Simulation summary

| crystal | space group | functional | absorption of a small sphere in water (400 to 700 nm) [μm²/μm³] | absorption of a small sphere in water (700 to 1350 nm) [μm²/μm³] |
|---|---|---|---|---|
| ZrRuAl | Pnma, no. 62 | r²SCAN | 12 | 4.2 |
| vanadium beryllide (VBe12) | I4/mmm, no. 139 | r²SCAN | 14 | 6.1 |
| InGa4Al | C2/m, no. 12 | r²SCAN | 7.4 | 2.4 |
| HfMoN2 | Pnma, no. 62 | r²SCAN | 8.8 | 5.8 |
| CaLaPt2In4 | Amm2, no. 38 | r²SCAN | 16 | 6.0 |
| BaZnBi2 | P4/nmm | r2SCAN+rVV10 | 10 | 9.5 |
| Au4Zn3 | Im-3m | r²SCAN | 21 | 1.2 |
| Mg5Au4Al4 | I4/m, no. 87 | r²SCAN | 11 | 2.3 |
| AlB2-type BaGa2 | P6/mmm | r²SCAN | 15 | 5.9 |
| vanadium monoboride (VB) | I41/amd, no. 141 | r²SCAN | 12 | 4.9 |
| Sc5ZrAg4 | P4/mmm, no. 123 | r²SCAN | 25 | 7.9 |
| Ba2BiHfO6 | I4/m, no. 87 | r²SCAN | 8.3 | 6.5 |
| Y3Ni2Au | P4/mmm | r²SCAN | 26 | 8.4 |
| NbRhAs2 | Pnma | r²SCAN | 10 | 5.6 |
| Ba3Zn2Ga9 | Immm, no. 71 | r²SCAN | 13 | 4.3 |
| AuIn4S3 | Pmmn, no. 59 | r2SCAN+rVV10 | 16 | 9.3 |